Computed values

With GGA-PBE, we obtain for Ni₃Zn₃GaSb (space group Amm2) (under an applied pressure of 4 GPa) a theoretical band gap Eg of 0.00 eV.

With PET-OMat-S (machine-learned potential), we obtain for GeSi₂N₄ (space group P2₁/m) (uniaxial strain ε = +1% along [010]) a volume per atom of 11.4 Å3/atom.